Li6NBr3 [Ibca, orthorhombic]
functional: r2SCAN shifted to the HSE06 gap
refractive index in the long-wavelength limit: 1.80
high-frequency dielectric constant ε∞: 3.24
real refractive index (589 nm): 1.86
long-wavelength Δn: 0.017
double refraction for 589 nm light: 0.026
Abbe no.: 19

YNiIn5 intermetallic [P4/mmm, tetragonal]
functional: r2SCAN
n(In 5p) per atom summed over filled states: 2.0
EF-referenced center of mass of the occupied In 5p partial DOS: -3.50 eV

Ba3Pd2Zn4 intermetallic [C2/m, monoclinic]
functional: r2SCAN
C11: 50.1 GPa
C12: 34.7 GPa
C13: 28.1 GPa
C22: 61.5 GPa
C23: 33.7 GPa
C33: 51.6 GPa

Pb4Po3I2 [C2/m, monoclinic]
functional: r2SCAN+rVV10
calculated minimum direct energy gap: 1.03 eV
calculated band gap including spin-orbit coupling: 0.00 eV